Calculated properties

Compound; Symmetry; Case; Functional; Remark; Result
VTaO4; I-4m2; neutral vanadium vacancy, simulation box of 30 atoms; SOGGA; -; "density of states within about 0.4 eV of the Fermi level 0.258 states/eV per atom; spin polarisation near the Fermi level 94.92 %; net spin moment of the cell 5 μB; largest spin moment on one atom 1.207 μB"
Ti6CuTeSe; P-6; -; HSEsol+SOC; doubtful: it includes the strain energy of another functional's geometry; energy of mixing from Ti6CuTe2 and Ti6CuSe2 in the P-62m structure 4.731 meV/atom
Ba2IrAgC; P4/mmm; -; HSE; -; density of states within about 0.4 eV of the Fermi level 0.362 states/eV per atom
Fe5Co3NiPd; Cm; -; SCAN+rVV10; doubtful: it includes the strain energy of another functional's geometry; formation energy -0.14 eV per atom